DFT results

formula & system & functional & remark & result \\
\hline
amorphous phase of HfO2 & one H2 molecule, lowest-energy site in one cell, centered 2.1 Å from the nearest atom of the pristine glass, shortest contact H–O 1.97 Å & rev-vdW-DF2 on r2SCAN+rVV10 geometries & not checked against measurements; a learned potential made the glass; for the intact gas, which may also react with the glass & dissolution energy (referenced to the free gas, negative if favorable) 0.44 eV \\
hydrogenated amorphous silicon carbide (SiC:H) with 42% H (modelled as Si40C44H60) & reaction Si-H + NH3 → Si-NH2 + H2 of one molecule with one Si-H bond, at one 1.5 Å bond picked for a low product, with the attacked Si bonded to 1 H and 3 C, and the leaving H to 1 Si & rev-vdW-DF2 on r2SCAN+rVV10 geometries & barely checked against measurements; the glass is a bond-switching model; other bonds change too; probably about 0.2 eV too low, to judge by coupled cluster on molecules & transition-state energy relative to the gas-phase molecule and pristine glass 1.81 eV \\